{"formula": "YMgAl", "sg": "P-62m", "case": "r2SCAN structure", "xc": "hybrid DFT (HSE06)", "mean Fermi velocity [×10⁵ m/s]": 5.37}
{"formula": "Ba3CrN3", "sg": "P6_3/m", "case": "r2SCAN structure", "xc": "DFT-PBEsol", "remark": "the structure isn't fully relaxed", "mean Fermi velocity [×10⁵ m/s]": 2.98}
{"formula": "La3Pd4Si4", "sg": "Immm", "case": "r2SCAN structure, axes a < b < c", "xc": "DFT-PBEsol", "mean Fermi velocity [×10⁵ m/s]": 3.94}
{"formula": "RhBe", "sg": "Pm-3m", "case": "r2SCAN structure", "xc": "DFT (r2SCAN)", "mean Fermi velocity [×10⁵ m/s]": 8.67}
{"formula": "ReAl12", "sg": "Im-3", "case": "r2SCAN structure", "xc": "r2SCAN + spin-orbit coupling", "mean Fermi velocity [×10⁵ m/s]": 7.70}
{"formula": "half-Heusler MgPdSb", "sg": "F-43m", "case": "r2SCAN structure", "xc": "r2SCAN + spin-orbit coupling", "mean Fermi velocity [×10⁵ m/s]": 8.93}
{"formula": "BaMg4Si3", "sg": "P4/mmm", "case": "r2SCAN structure", "xc": "hybrid DFT (HSE06)", "remark": "its Fermi surface is small, so slight doping could change this greatly", "mean Fermi velocity [×10⁵ m/s]": 3.97}
{"formula": "Sr3Au2", "sg": "R-3", "case": "r2SCAN structure", "xc": "DFT-PBEsol", "mean Fermi velocity [×10⁵ m/s]": 3.64}
{"formula": "BaPdSn3", "sg": "I4mm", "case": "r2SCAN structure", "xc": "hybrid DFT (HSE06)", "mean Fermi velocity [×10⁵ m/s]": 9.23}
{"formula": "NaIrO3", "sg": "Cmcm", "case": "r2SCAN structure, axes a < c < b", "xc": "r2SCAN + spin-orbit coupling", "mean Fermi velocity [×10⁵ m/s]": 2.26}
{"formula": "CsCl-type LuZn", "case": "r2SCAN structure", "xc": "DFT (r2SCAN)", "mean Fermi velocity [×10⁵ m/s]": 6.04}
{"formula": "Ba3Sn5", "sg": "Cmcm", "case": "r2SCAN structure, axes b < a < c", "xc": "DFT-PBEsol", "mean Fermi velocity [×10⁵ m/s]": 3.57}
{"formula": "iridium ditelluride", "sg": "C2/m", "case": "r2SCAN structure, axes b < c < a", "xc": "DFT-PBEsol", "mean Fermi velocity [×10⁵ m/s]": 5.02}
{"formula": "WNiP2", "sg": "P63/mmc", "case": "r2SCAN structure", "xc": "r2SCAN + spin-orbit coupling", "mean Fermi velocity [×10⁵ m/s]": 5.07}
{"formula": "Pd3Ga7", "sg": "Im-3m", "case": "r2SCAN structure", "xc": "r2SCAN + spin-orbit coupling", "mean Fermi velocity [×10⁵ m/s]": 9.64}
{"formula": "B2 ScAg", "sg": "Pm-3m", "case": "r2SCAN structure", "xc": "hybrid DFT (HSE06)", "mean Fermi velocity [×10⁵ m/s]": 7.42}